Crystal  Space group  System  experimental value  Method  Remark  Result
PbSnMgSe3  Imm2  -  -  GGA-PBEsol  doubtful: the gap is so narrow that the bands may be inverted  hole effective mass (harmonic mean over directions) 0.169 m_e
Ga2TeSe4  I4/m  +1% uniaxial strain along [001]  -  LDA  -  hole effective mass (harmonic mean over directions) 1.033 m_e
CsInBr3  R-3  -  -  GGA-PBEsol  -  hole effective mass (harmonic mean over directions) 0.511 m_e
LuBiK2F8  P4/mmm  -  -  PBEsol+D3(BJ)  -  hole effective mass (harmonic mean over directions) 2.540 m_e
C16H11ISe  P1  -  -  r²SCAN+D3(BJ)  doubtful  hole effective mass (harmonic mean over directions) 2.761 m_e
Mg2Cd3SeTe4  Cm  -  -  AM05  -  hole effective mass (harmonic mean over directions) 0.288 m_e
hexagonal ZnTe  P63mc  -0.8% (10-10) biaxial strain  unstrained ZnTe (zincblende, F-43m): hole mass 0.65 m_e  TASK  -  hole effective mass (harmonic mean over directions) 0.373 m_e
BAl4AsSb4  Imm2  -  -  mBJ  -  hole effective mass (harmonic mean over directions) 0.352 m_e
HgCd3Zn4Te8  R3m  +3.6% shear strain between [0001] and [1-100]  -  GLLB-SC  -  hole effective mass (harmonic mean over directions) 0.179 m_e
Cu3AgTiTe4  I222  -1.6% biaxial strain in the (001) plane  -  GLLB-SC  -  hole effective mass (harmonic mean over directions) 0.846 m_e
In6Al3GaP10  Pm  -  -  GGA-PBEsol  -  hole effective mass (harmonic mean over directions) 0.213 m_e
C6H12  P21/c  at 2 GPa  -  r²SCAN+D3(BJ)  doubtful  hole effective mass (harmonic mean over directions) 2.008 m_e
C10H8As3O6Ta  C2  -  -  r²SCAN+D3(BJ)  doubtful  hole effective mass (harmonic mean over directions) 5.933 m_e
Y3GaO6  Cmc21  +1% (001) biaxial strain  -  GGA-PBEsol  doubtful  hole effective mass (harmonic mean over directions) 1.728 m_e
CClN  Pmmn  under 1.5 GPa pressure  -  PBEsol+D3(BJ)  doubtful  hole effective mass (harmonic mean over directions) 2.184 m_e
GaSe2  P1  -  -  SCAN  doubtful  hole effective mass (harmonic mean over directions) 1.203 m_e
C10H12O8  P-1  at 1 GPa  -  r²SCAN+D3(BJ)  doubtful  hole effective mass (harmonic mean over directions) 4.799 m_e
BeHg3Te3S  R3m  -  -  TPSS  -  hole effective mass (harmonic mean over directions) 0.142 m_e
Fr2NiH4  I4/mmm  under 1.5 GPa pressure  -  HSE06  doubtful  hole effective mass (harmonic mean over directions) 7.320 m_e
In2GaAlN4  Imm2  +1% (001) biaxial strain  -  GGA-PBEsol  -  hole effective mass (harmonic mean over directions) 0.715 m_e; strain energy 1.215 meV atom⁻¹; mean in-plane normal stress in the tension-positive convention 1.507 GPa
NaIn2GaI4  P2/m  -  -  GAM  doubtful  hole effective mass (harmonic mean over directions) 0.389 m_e
RbIn3I4  Cmmm  -  -  r²SCAN  doubtful  hole effective mass (harmonic mean over directions) 0.296 m_e
Yb2O2S  P-3m1  -  -  r²SCAN+rVV10  4f levels left out  hole effective mass (harmonic mean over directions) 0.897 m_e
N2O  Pnma  -  -  LDA  doubtful  hole effective mass (harmonic mean over directions) 4.085 m_e
Mg4Ge3Se5Te2  R3m  -  -  GGA-PBEsol  -  hole effective mass (harmonic mean over directions) 0.939 m_e
rhombohedral BiFeO3  R3c  +5.4% shear strain between [1-100] and [11-20]  -  r²SCAN  doubtful  hole effective mass (harmonic mean over directions) 3.158 m_e
SbNO  Cc  -  -  GGA-PBEsol  -  hole effective mass (harmonic mean over directions) 2.475 m_e; polycrystalline shear modulus in the Voigt-Reuss-Hill approximation 9.16 GPa; E_Hill 23.71 GPa; VRH Poisson's ratio 0.294; longitudinal wave speed c_L in a polycrystal 2.741 km s⁻¹
BaMnBi2O8  C2/m  -  -  r²SCAN  doubtful  hole effective mass (harmonic mean over directions) 3.323 m_e
Ga2BPAs2  Imm2  +2% (001) biaxial strain  -  vdW-DF-cx  doubtful: the gap is so narrow that the bands may be inverted  hole effective mass (harmonic mean over directions) 0.162 m_e
Mg2GeO4  C2/m  same cell size and shape as Mg2SnO4  -  TPSS  doubtful: a control may not isolate what it is meant to, or may not be quite as described  hole effective mass (harmonic mean over directions) 2.473 m_e; median energy of optical transitions 9.489 eV
MgBe4SSe4  R3m  +3% biaxial strain in the (10-10) plane  -  r²SCAN  -  hole effective mass (harmonic mean over directions) 0.602 m_e; strain energy 15.58 meV atom⁻¹; mean in-plane normal stress in the tension-positive convention 4.423 GPa
Cd2HgZnS4  Cm  -  -  LDA  -  hole effective mass (harmonic mean over directions) 0.212 m_e